Calculated properties

## dissociation of Al(CH$_{3}$CH(CH$_{2}$)CH$_{3}$)F* into Al(CH$_{3}$CH(CH$_{2}$)CH$_{3}$)* and F* on Al/Co-terminated CoAl(110)
RPBE//rev-vdW-DF2 results
remark: this method puts whole depositions too far uphill
surface reaction energy ΔE, each adsorbate in its own cell: 0.53 eV

## Si(100)-2×1 saturated with one NH$_{2}$ and one H per dimer (NH$_{2}$ groups aligned on one side of the row), band of the Si-N stretch of NH2 bonded to Si (mixed with the motion of the slab's own bonds; 2 modes per cell) at the reacting site before the step N-H* + HfCl4 → N-HfCl3* + HCl, cell area 1.2 nm²
DFT-PBEsol results
remark: not checked against measurements
per-cell infrared absorption intensity for light polarized normal to the surface: 20 km/mol

## amorphous InGaZnO_x (In/Ga/Zn molar ratio 2/3/1), In atom (bonded to 6 O; 3.57 Å from the defect) at an O vacancy holding two H (charge 0; as two H on metals; the missing O was bonded to 1 In and 2 Ga; nearest metals Ga at 1.8 Å, In at 2.1 Å, Ga at 2.5 Å, Zn at 3.3 Å and Ga at 3.4 Å)
DFT-r2SCAN results
remark: not checked against measurements; a learned potential made the glass; with the core hole its sign may differ
initial-state In 1s core-level binding energy shift relative to the In average in the defect-free film: -0.06 eV
initial-state In 1s core-level shift (CLS) from the same atom's binding energy in the pristine structure: 0.00 eV

## hydroxylated α-Al2O3(0001), with 15.3 bridging OH per nm², reaction O-H* + TaCl5 → O-TaCl4* + HCl (first ligand exchange), 1.37 nm² cell
RPBE//r²SCAN+rVV10 results
remark: r2SCAN+rVV10 missed its lab check on barriers; a lower path may exist
activation barrier relative to an intermediate: 0.60 eV
transition state energy with respect to the isolated reactants: 0.45 eV
activation energy of the reverse reaction starting from an intermediate: 0.52 eV
overall barrier height, largest energy difference between any state and a later, higher one, counting desorption: 0.60 eV

## unsupported 8-cation-layer HfO$_{2}$ (100) slab cleaved from the tetragonal P42/nmc phase, top and bottom surfaces each with 3 additional O bonded as peroxide per 37 Å² in-plane cell, indices in the 3.6 × 3.6 × 5.2 Å basis
one-shot HSE06 on r²SCAN+rVV10 orbitals and geometries results
remark: not checked against measurements; it may have no barrier to the lower form; rough, as the bare film leaves this phase; only metastable
oxygen adsorption energy E$_{ads}$ per adatom in the peroxo configuration, with respect to the clean film and O$_{2}$ (exothermic if negative): 0.885 eV

## amorphous InGaZnO_x (In/Ga/Zn molar ratio 1/4/1), Ga atom (with a share of the trapped electrons; neighbours O at 1.85, 1.88 and 2.08 Å; nearest metal In at 2.65 Å; 3.49 Å from the defect) at interstitial H (charge -1; as a hydroxyl; nearest metals Ga at 2.4 Å, In at 2.4 Å, Ga at 2.6 Å, Ga at 2.7 Å and Ga at 3.3 Å)
r²SCAN ΔSCF results
remark: not checked against measurements; a learned potential made the glass; metals trap two of the electrons, and in HSE06 such forms are almost never as stable as charge +1; includes a lasting rearrangement of the glass; without the cell's charged background, about 0.2 eV higher per unit of positive charge
Ga 2p core-level shift (CLS) from the mean Ga binding energy in the pristine film: -0.71 eV

## free pair of neutral neon and mercury atoms, lowest electronic state found, unrestricted calculation
scalar-relativistic r²SCAN results
difference between the numbers of majority- and minority-spin electrons at 0.25 Å: 2
difference between the numbers of majority- and minority-spin electrons at 0.3 Å: 2
difference between the numbers of majority- and minority-spin electrons at 0.35 Å: 2
difference between the numbers of majority- and minority-spin electrons at 0.4 Å: 2
difference between the numbers of majority- and minority-spin electrons at 0.45 Å: 2
difference between the numbers of majority- and minority-spin electrons at 0.5 Å: 2

## alpha-MgPd3 (space group I4/mmm), r2SCAN structure
DFT-HSE06 results
product of bulk resistivity and electron mean free path for current along a, with constant mean free path: 12.0 ×10⁻¹⁶ Ω m²
c-axis ρ₀λ figure of merit in the constant-mean-free-path approximation: 20.9 ×10⁻¹⁶ Ω m²
ρ$_{0λ}$ from the directionally averaged conductivity in the constant-mean-free-path approximation: 14.0 ×10⁻¹⁶ Ω m²

## Mo (space group Im$\bar{3}$m), free-standing [111] nanowire (d = 1.18 nm), longitudinal transport at 300 K, 19 atoms per period
DFT-r2SCAN results
remark: not checked against measurements
Sharvin conductance at a Fermi-level offset of -0.2 eV: 15.7 G₀
Sharvin conductance at a Fermi-level offset of -0.1 eV: 16.7 G₀
Sharvin conductance at a Fermi-level offset of +0.1 eV: 19.6 G₀
Sharvin conductance at a Fermi-level offset of +0.2 eV: 23.1 G₀

## gas-phase dissociative ionization e⁻ + SbHMe → SbMe⁺ + H + 2 e⁻
r²SCAN-D4//ωB97X-D3(BJ) results
remark: not checked against measurements
thermochemical onset at 0 K: 10.67 eV

## second intermediate in the cleavage of the Si–N bond of the SiCN cluster model Si(NH$_{2}$)$_{3}$-NHSi(CH$_{3}$)$_{3}$ by HF$_{2}$⁻ in aqueous solution, 3 further explicit waters, etchant at 1 mol/L, associative path; at this point: adduct
B3LYP-D4/C-PCM results
Si-N bond distance (bond to the leaving group): 1.848 Å
internuclear separation R(Si–F) of the new bond: 1.724 Å
angle θ between the newly formed bond and the bond to the leaving group (LG): 90 °

## CH$_{2}$CCHC adsorbed on the Ni (111) facet
RPBE//rev-vdW-DF2 results
remark: the same calculation in rev-vdW-DF2 missed its lab check
E$_{form}$ using CH$_{4}$ gas and H$_{2}$ gas as references: 6.11 eV

## zinc atom replacing tin in a free-standing SnO monolayer
DFT-HSE06 results
remark: such values missed their lab check
ε(0/-) − E$_{v}$: 3.34 eV
E$_{c}$ − ε(0/-): 0.66 eV
vacuum-referenced (0/-1) charge transition level: -2.76 eV

## extra Li atom in densified amorphous SiO$_{2}$, most stable site in each amorphous cell, cell-averaged
DD-PBE0 on r²SCAN geometries results
remark: not checked against measurements; the glass is a bond-switching model; charge or spin leaves the guest in some cells
ε(+/0) − E$_{v}$: 7.96 eV

## gas-phase dissociation TiCp → Ti + Cp
PBE0-D3(BJ)//ωB97X-D3(BJ) results
remark: not checked against measurements; a ground state's spin is unsure
bond dissociation energy D_0: 3.79 eV

## dissociation of adsorbed SiH$_{3}$I into SiH$_{2}$I* and H* on Si-terminated TaSi$_{2}$(10$\bar{1}$2)
r²SCAN+rVV10//rev-vdW-DF2 results
remark: not checked against measurements
surface reaction energy ΔE, each adsorbate in its own cell: -1.21 eV

## gas-phase ion-pair formation e⁻ + GeH2(NMe3) → GeH(NMe3)⁺ + H⁻ + e⁻
PBE0-D3(BJ)//ωB97X-D3(BJ) results
remark: not checked against measurements
thermochemical onset at 0 K: 8.33 eV

## amorphous InGaZnO_x (In/Ga/Zn molar ratio 1/1/2), O atom (bonded to 1 In, 1 Ga and 2 Zn at 1.93 to 2.15 Å), defect-free, melt-quenched sample 6
HSE06 on r²SCAN geometries results
remark: such values missed their lab check; a learned potential made the glass
oxygen-17 quadrupolar coupling C_Q: -2.68 MHz

## Ge-doped β-Ga$_{2}$O$_{3}$ (C2/m, 1.67% of Ga sites substituted, 6.3×10²⁰ cm⁻³), periodically repeated neutral dopants, site with 4 O neighbors and point symmetry m, r2SCAN lattice constants of the pristine host, no SOC
LAK on r²SCAN geometries results
remark: the same calculation in HSE06 missed its lab check; another form is close in energy, and other methods may prefer it
calculated E$_{g}$(doped) − E$_{g}$(undoped), taken between host-like band edges: -0.046 eV

## amorphous InGaZnO$_{4}$ with a low mass density of 4.75 g cm⁻³, Ga atom (bonded to 4 O; 3.27 Å from the defect) at interstitial H (charge -1; as H on metal; nearest metals Zn at 1.7 Å, In at 1.8 Å, Zn at 2.9 Å, In at 3.2 Å and Ga at 3.3 Å)
HSE06 on r²SCAN geometries results
remark: such values missed their lab check; a learned potential made the glass; usually not the lowest form at this charge; the sign means little, as η is near 1
quadrupole interaction constant C_Q of the ⁷¹Ga nucleus: 17.1 MHz

## B1 MgO
HSE06 (partly with r²SCAN force constants) + Boltzmann transport (3- and 4-phonon and isotope scattering) results
remark: not checked against measurements
LTC at room temperature with a 20 nm boundary MFP: 19.8 W m⁻¹ K⁻¹
LTC at room temperature with a 100 nm boundary MFP: 33.2 W m⁻¹ K⁻¹
LTC at room temperature with a 1000 nm boundary MFP: 45.5 W m⁻¹ K⁻¹

## α-quartz SiO2 (space group P3221), F on O's site next to Mg on Si's site, charge 0, spin 1/2, about C1 symmetry, nucleus: O with 1 Si at 1.57 Å and 1 Mg at 1.82 Å, 2.97 Å from the atom with the most spin
DFT-HSE06 results
remark: HSE06, which gave the structure, may spread the hole too far
principal component of A(¹⁷O) with the smallest absolute value: 0.38 MHz
¹⁷O principal hyperfine coupling constant (middle by magnitude): 0.67 MHz
¹⁷O A-tensor eigenvalue of largest magnitude: -16.4 MHz
core spin-polarisation contribution to A$_{iso}$(¹⁷O): 4.65 MHz

## 211 MAX phase V$_{2}$AlC, orientation-averaged, single crystal, diffuse surface scattering (p = 0)
r²SCAN + a Boltzmann size-effect model results
remark: not checked against measurements; its bulk resistivity comes from a calculation that missed its lab check
resistivity of a 5 nm wide square wire at 295 K: 66.1 μΩ cm
resistivity of a 10 nm wide square wire at 295 K: 47.4 μΩ cm
resistivity of a 20 nm wide square wire at 295 K: 38.0 μΩ cm
resistivity of a 50 nm wide square wire at 295 K: 32.6 μΩ cm

## H at an interstitial site in amorphous In-Zn oxide (In:Zn = 1:1 at. ratio), sample #7, 162 atoms
HSE06 (relaxed in HSE06) results
remark: a learned potential made the glass; the activation energy is too high, to judge by measurements
long-range E$_{m}$ from the lowest-energy site in the +1 charge state: 1.18 eV

## Ru(0001)-(1×1)-H with H in all fcc hollows, O atom (bonded to O, and to Ru of the surface; one of 2 alike) of intact adsorbed O3, surface concentration Γ = 0.99 nm⁻²
PBEsol ΔSCF on r²SCAN+rVV10 geometries results
remark: not checked against measurements; at best metastable, as a reacted form is lower; a bond of the surface opens
O 1s core-level shift vs. O-bonded O in gaseous O$_{3}$ (adsorbate-free surface work function added to the binding energy): -6.10 eV

## Si–O scission in Si(OH)$_{3}$-OH(aq) by H$_{3}$PO$_{4}$ + H$_{3}$O⁺, 1 M pre-complexed etchant, +3 explicit H2O, associative route
ωB97M-V/C-PCM//B3LYP-D4 results
remark: this method missed its lab check
activation free energy at 25 °C (largest rise from the reactants or any earlier minimum): 47.9 kJ mol⁻¹
log₁₀(k$_{TST}$/s⁻¹) per bond (25 °C, [preassociated etchant] = 1 M): 4.4

## 4H-SiC, aluminum–carbon defect pair (Al$_\text{Si}$–C$_\text{i}$), 4H polytype, charge 0, Cs symmetry, local vibrational mode: the highest of 2, mainly a stretch of C-C
DFT-r2SCAN results
fraction of the mode's kinetic energy localized on the defect's C atom: 0.50
fraction of the mode's kinetic energy on one C atom 1.29 Å from the defect C atom: 0.50
angle between the c axis and the displacement of the defect C atom: 86 °

## the aqueous cleavage of the Si-Sn bond of SiF3-SnH3 (a cluster model of SiGeSn) by water, 3 further explicit waters, in pure water, associative path
ωB97M-V/C-PCM//B3LYP-D4 results
remark: this method missed its lab check; in ωB97M-V/SMD it lies below a neighboring minimum, so is no barrier from that side
G(TS2) − G(separated reactants) for H transfer at 25 °C: 18.6 kJ mol⁻¹

## RuAl (space group Pm$\bar{3}$m), substitutional germanium on the aluminum site
r²SCAN + defect scattering theory results
remark: not checked against measurements
residual resistivity per atomic percent in the dilute limit: 0.403 μΩ cm per at.%

## O(2×1)/W(110) (θ = 0.50 ML, threefold hollow), reaction MoO2Cl2 → MoO2Cl* + Cl* (dissociative adsorption), 1.13 nm² surface cell
rev-vdW-DF2//r²SCAN+rVV10 results
remark: not checked against measurements; other bonds change too
reaction energy relative to the separated reactants: -2.21 eV

## Hf$_{2}$Si$_{2}$O$_{5}$N$_{2}$ with an amorphous structure, reaction Hf-O + H2O → Hf-OH + H-O of one molecule with one Hf-O bond, one representative 2.36 Å bond, attacked Hf coordinated by 6 O and 1 N, leaving O by 3 Hf at 91° and 124° to that bond
r²SCAN+rVV10 results
remark: a learned potential made the glass
ZPE correction to the energy of the reactant complex (relative to the isolated molecule and pristine glass): 0.13 eV

## amorphous Si$_{2}$N$_{2}$O surface with 1.7 NH$_{2}$/nm², 3.4 OH/nm² and 3.4 NH/nm², etch step (*NH)2(*O)Si(OH) + HCl(g) → (*NH)(*O)SiCl(OH) + *NH2 (HCl breaking the Si-N back bond), central Si with r(Si–O) = 1.62, 1.66 Å and r(Si–N) = 1.70, 1.73 Å before reaction, scissile bond 1.73 Å, A$_{cell}$ = 1.18 nm²
r²SCAN+rVV10 results
remark: one patch of a glass that a learned potential made; one site of one small amorphous model; the saddle covers only a later part of the step; the surface is metastable, as it has a lower form; so low a frequency is only rough
lower bound on the imaginary frequency of the transition state: 73 cm⁻¹